Calculated properties

## H₄Pb₂CuO₄Br₂ [P4mm], in the unit cell of H₄Pb₂CuO₄Cl₂
PBEsol+DMFT results
computed band gap: 3.33 eV